Calculations on Hg3Mn3Se4Te2 (P3m1) with r2SCAN+rVV10 (remark: not the ground state) yield a density of states within about 0.4 eV of the Fermi energy of 0.049 states/eV per atom, a spin polarisation near the Fermi level of 57.07 % and a highest spin moment of any atom of 4.511 μB.

Calculations on B₂NP (P4̄m2) with DFT (r2SCAN) yield a heat of formation of -0.44 eV atom⁻¹.

Calculations on Ba₄SiGeO₈ (Pmn2₁) (at 4 gigapascals) with hybrid DFT (HSE06) yield a volume per atom of 15.7 A^3/atom.

With PBEsol+D3, we obtain for MgIn₂SnO₆ (R3) (ε_[11̄00] = -0.5%, uniaxial) a calculated energy gap of 1.85 eV.

With DFT (r2SCAN), we obtain for FeSi2 (P4/mmm) (+2% uniaxial strain along [001], other dimensions held) (remark: without LO-TO splitting) a maximum zone-center phonon frequency (no LO-TO splitting) of 519 cm^-1.

Calculations on PdPt5Ag2 (P2/m) with DFT (PBEsol) yield a volume per atom of 15.2 A^3/atom.

With PBEsol+D3(BJ), we obtain for AsSeBr (R3m) a m_h* (harmonic average over directions) of 0.644 m_e.

With DFT (r2SCAN), we obtain for IrO2 (P42/mnm) (+2.25% shear strain between [100] and [001]) a lowest optical phonon frequency at Γ (imaginary shown as negative) of 179.0 cm^-1.

Calculations on In₂Ga₂PAs₃ (R3m) with DFT (PBEsol) yield a lowest optical phonon frequency at Γ (imaginary shown as negative) of 37.38 cm^-1.

As measured, HgTe (F-43m) has a thermal conductivity of 2 W/(m K) (298 K, undoped). As measured, HgTe (sphalerite, F-43m) has a thermal conductivity of 2 W/(m K) (300 K). Calculations on wurtzite mercury telluride (P6₃mc) with DFT (r2SCAN) (remark: doubtful) yield an orientation-averaged phonon thermal conductivity at room temperature of 0.798 W m⁻¹ K⁻¹, a basal-plane (⊥ c) lattice thermal conductivity at room temperature of 0.754 W m⁻¹ K⁻¹ and a directionally averaged lattice thermal conductivity at room temperature without isotope scattering of 0.799 W m⁻¹ K⁻¹.

With DFT (LDA), we obtain for LaTaNbIr₂ (I4̄m2) (remark: doubtful: it includes the strain energy of another functional's geometry) a heat of formation of -0.48 eV atom⁻¹.

Experimentally, unstrained ZnTe (F-43m) has a band gap of 2.3 eV (300 K). Calculations on ZnTe (P6422) (+4.5% shear strain between [0001] and [1-100]) with rSCAN yield a calculated smallest direct gap of 0.924 eV.